DFT results

crystal  space group  functional  energy of mixing from RuV2WO10 and TiV2WO10 in the Pmn21 structure [meV/atom]
TiRuV4W2O20  Pm  PBE  -1.597